DFT results

Formula  Case  Method  Remark  Result
α-quartz SiO2(10-10) with 7.6 vicinal silanols per nm²  etch step (*O)2SiF2 + HF(g) + H2O(g) → (*O)SiF3 + *OH + H2O(g) (HF breaking the Si-O back bond, with H2O as the proton's relay; once the site has reacted with 1 HF), 1.31 nm² cell  transition-state theory on rev-vdW-DF2//r²SCAN+rVV10  r2SCAN+rVV10 missed its lab check on barriers; a lower path may exist  log10(k/s⁻¹) for barrier crossing from the adsorbed state at 25 °C -9.4; log10(k/s⁻¹) for barrier crossing from the adsorbed state at 250 °C -0.8; log10(k/s⁻¹) for barrier crossing from the adsorbed state at 600 °C 3.8
(0001)-oriented beta-Si3N4 with surface concentrations of 6.0 NH2/nm2 and 6.0 NH/nm2  reaction N-H* + SiH3Me → N-SiH2Me* + H2 (first ligand exchange), 1.50 nm² supercell  transition-state theory on rev-vdW-DF2//r²SCAN+rVV10  r2SCAN+rVV10 missed its lab check on barriers  log10(k/s⁻¹) from the adsorbed state at 300 °C -0.4; log10(k/s⁻¹) from the adsorbed state at 400 °C 1.3
Ge(110) with a full layer of H, one on each top Ge atom  etch step (*Ge)(*GeH)2GeI + I(g) → (*GeH)2GeI2 + *Ge• (I• breaking the Ge-Ge back bond), 1.36 nm² surface cell  transition-state theory on r²SCAN+rVV10  this method missed its lab check on barriers; semilocal DFT tends to lower or remove radicals' barriers  log10(k/s⁻¹) from the adsorbed state at 25 °C 5.3; log10(k/s⁻¹) from the adsorbed state at 250 °C 8.5; log10(k/s⁻¹) from the adsorbed state at 600 °C 10.3
Si(100)-(2×1):H, one H per surface dimer atom  reaction Si-H* + SbCl3 → Si-SbCl2* + HCl (ligand exchange on a hydrogen-ended surface), 1.18 nm² surface cell  transition-state theory on ωB97M-V//r²SCAN+rVV10  not checked against measurements; a lower path may exist  log10(k/s⁻¹) from the adsorbed state at 300 °C -6.5; log10(k/s⁻¹) from the adsorbed state at 400 °C -3.6
hydroxylated α-Al2O3(0001), with 15.3 bridging OH per nm²  reaction O-H* + Ti(OEt)4 → O-Ti(OEt)3* + EtOH (first ligand exchange), 1.37 nm² cell  transition-state theory on r²SCAN+rVV10  this method missed its lab check on barriers; the products lie above the transition state  log10(k/s⁻¹) from the adsorbed state at 100 °C 8.7; log10(k/s⁻¹) from the adsorbed state at 200 °C 9.5; log10(k/s⁻¹) from the adsorbed state at 300 °C 10.1; log10(k/s⁻¹) from the adsorbed state at 400 °C 10.5